First-principles data

Crystal & Symmetry & System & Method & Site spin magnetisation (Voronoi-cell integration) [electrons] & s-orbital spin population in the atom's PAW sphere [electrons] & p-orbital spin population in the atom's PAW sphere [electrons] \\
\hline
diamond cubic Si & Fd-3m & interstitial C next to interstitial H, charge 0, spin 1/2, about C1 symmetry, nucleus: Si with 4 Si at 2.36 to 2.43 Å, 5.69 Å from the atom with the most spin & hybrid DFT (HSE06) & 0.044 & 0.008 & 0.015 \\